{"compound": "SiO2 on fully strained Si0.75Ge0.25(001) (a∥ = a_Si)", "system": "Si dangling bond (backed by two Si and one Ge, a model of the Pb1 centre) near the interface, 1.0 Å into the Si0.75Ge0.25 from interface 1, total charge 0, reaction: Si• + H2S → Si-SH + H", "method": "r2SCAN + harmonic transition-state theory", "remark": "one path at one site in one model; an end point may not be fully relaxed; only H's modes are counted; no tunnelling; not checked against measurements", "hydrogen-to-deuterium isotope effect on the forward reaction rate at 125 °C": 4.8, "hydrogen-to-deuterium isotope effect on the forward reaction rate at 400 °C": 2.5}
{"compound": "regular aluminum–oxygen bond near the interface of SiO2 on the polar faces of Al0.25Ga0.75N", "system": "0.1 Å into the amorphous SiO2 from interface 1, the metal face, (0001), of Al0.25Ga0.75N against SiO2, total charge 0, reaction: Al-O + H2O → Al-OH + H-O", "method": "r2SCAN + harmonic transition-state theory", "remark": "one path at one site in one model; may include a change elsewhere in the stack; only H's modes are counted, with one too many at the saddle; no tunnelling; not checked against measurements", "hydrogen-to-deuterium isotope effect on the forward reaction rate at 125 °C": 1.3, "hydrogen-to-deuterium isotope effect on the forward reaction rate at 400 °C": 1.2, "deuterium kinetic isotope effect (kH/kD) for the backward reaction at 125 °C": 1.2, "deuterium kinetic isotope effect (kH/kD) for the backward reaction at 400 °C": 1.1}
{"compound": "a Si dangling bond (backed by two O and one Ge) near the interface of SiO2 on Ge(001)", "system": "1.1 Å into the amorphous SiO2 from interface 2, total charge 0, reaction: Si• + HCl → Si-Cl + H", "method": "r2SCAN + harmonic transition-state theory", "remark": "one path at one site in one model; only H's modes are counted, with one too many at the saddle; no tunnelling; not checked against measurements", "hydrogen-to-deuterium isotope effect on the forward reaction rate at 125 °C": 0.8, "hydrogen-to-deuterium isotope effect on the forward reaction rate at 400 °C": 0.9}
{"compound": "a regular Si-O bond near the interface of monoclinic HfO2(001) on amorphous SiO2", "system": "0.6 Å into the amorphous SiO2 from interface 1, total charge 0, reaction: Si-O + HCl → Si-Cl + H-O", "method": "r2SCAN + harmonic transition-state theory", "remark": "one path at one site in one model; the bonds that change differ from those named; an end point may not be fully relaxed; only H's modes are counted; no tunnelling; not checked against measurements", "hydrogen-to-deuterium isotope effect on the forward reaction rate at 125 °C": 2.3, "hydrogen-to-deuterium isotope effect on the forward reaction rate at 400 °C": 1.8, "deuterium kinetic isotope effect (kH/kD) for the backward reaction at 125 °C": 3.8, "deuterium kinetic isotope effect (kH/kD) for the backward reaction at 400 °C": 2.3}
{"compound": "missing O atom near the interface of amorphous La2O3 with amorphous SiO2", "system": "1.2 Å into the amorphous SiO2 from interface 1, total charge +1, reaction: Si-H-Si → Si-Si + H on a nearby anion", "method": "r2SCAN + harmonic transition-state theory", "remark": "one path at one site in one model; an end point may not be fully relaxed; only H's modes are counted; no tunnelling; not checked against measurements", "hydrogen-to-deuterium isotope effect on the forward reaction rate at 125 °C": 1.8, "hydrogen-to-deuterium isotope effect on the forward reaction rate at 400 °C": 1.5}
{"compound": "Si_db (back-bonded to two Si and one O) in the vicinity of the interface of HfO2/SiO2 on a Si(001) substrate (model no. 2)", "system": "0.5 Å into the Si from interface 1, the upper (001) face of Si against SiO2, total charge -1, reaction: Si-H + H in a bond of the channel → bare Si + H2", "method": "r2SCAN + harmonic transition-state theory", "remark": "one path at one site in one model; the bonds that change differ from those named; an end point may not be fully relaxed; the reactants have a lower arrangement; only H's modes are counted; no tunnelling; the same calculation in HSE06 missed its lab check", "hydrogen-to-deuterium isotope effect on the forward reaction rate at 125 °C": 3.5, "hydrogen-to-deuterium isotope effect on the forward reaction rate at 400 °C": 2.2}
{"compound": "intact Si-O bond near the SiO2/Si interface on the (001) face", "system": "0.7 Å into the amorphous SiO2 from interface 1, total charge 0, reaction: among the atoms of Si-O + HCl, a step that breaks Cl-H and forms Si-Cl and O-H", "method": "r2SCAN + harmonic transition-state theory", "remark": "one path at one site in one model; a more direct path may be much lower; only H's modes are counted; no tunnelling; not checked against measurements", "hydrogen-to-deuterium isotope effect on the forward reaction rate at 125 °C": 0.7, "hydrogen-to-deuterium isotope effect on the forward reaction rate at 400 °C": 1.0, "deuterium kinetic isotope effect (kH/kD) for the backward reaction at 125 °C": 1.3, "deuterium kinetic isotope effect (kH/kD) for the backward reaction at 400 °C": 1.3}
{"compound": "threefold-coordinated Ga atom with one dangling bond and three N neighbours, near the interface between Al2SiO5 and GaN(0001)", "system": "0.9 Å into the GaN from interface 1, the Ga face, (0001), of GaN against Al2SiO5, total charge 0, reaction: Ga-H + H′2 → Ga-H′ + HH′", "method": "r2SCAN + harmonic transition-state theory", "remark": "one path at one site in one model; only H's modes are counted; no tunnelling; not checked against measurements", "hydrogen-to-deuterium isotope effect on the forward reaction rate at 125 °C": 2.3, "hydrogen-to-deuterium isotope effect on the forward reaction rate at 400 °C": 2.0, "deuterium kinetic isotope effect (kH/kD) for the backward reaction at 125 °C": 2.4, "deuterium kinetic isotope effect (kH/kD) for the backward reaction at 400 °C": 2.0}